At the r²SCAN level, CaLa3Co (Pm-3m) shows an imaginary part of the interband dielectric function at 3 eV of 11 and an imaginary part of the interband dielectric function at 5 eV of 2.8.
According to r²SCAN, BiAu$_{4}$Sb$_{3}$ (Pm$\bar{3}$m) has a second-order elastic constant C$_{11}$ of 175 GPa, a second-order elastic constant C$_{12}$ of 47.5 GPa and a second-order elastic constant C$_{44}$ of 7.3 GPa.
According to r2SCAN+rVV10, V$_{2}$MnTl$_{2}$Te$_{6}$ (C2/m) has a cell volume per atom of 30 Å³/atom.
According to r²SCAN, Al$_{2}$Ir$_{2}$NiCrV$_{2}$ (P$\bar{4}$m2) has an average net Bader charge per V atom of 1.10 e, an average net Bader charge per Cr atom of 0.17 e, an average net Bader charge per Ni atom of -0.63 e, an average net Bader charge per Ir atom of -2.88 e and an average net Bader charge per Al atom of 2.00 e.